Formula & Symmetry & Theory & Remark & Energy relative to the composition-weighted average of Nb$_{2}$WSe$_{6}$ and Nb$_{2}$WS$_{6}$ in their C2/m forms [meV/atom] \\
\hline
WNb$_{2}$Se$_{2}$S$_{4}$ & Cm, monoclinic & PET-MAD-S 1.6 (machine-learned potential) & doubtful: it includes the strain energy of another functional's geometry & -0.664 \\